DFT results

## amorphous GeSe, reaction Ge-Ge + H2 → Ge-H + H-Ge of one molecule with one Ge-Ge bond, at one 2.52 Å bond picked as typical, with the attacked Ge bonded to 4 Ge, and the leaving Ge to 2 Se and 2 Ge at angles of 85°, 114° and 120° to the bond, in the product
r2SCAN+rVV10 results
remark: a learned potential made the glass; other bonds change too
r(Ge_attacked···Ge_leaving): 3.76 angstrom
internuclear distance r between the target germanium and the molecule's hydrogen atom that attacks it: 1.54 angstrom
d(H_attacking–H_transferred): 2.04 angstrom
distance between the leaving Ge and the transferred H: 1.55 angstrom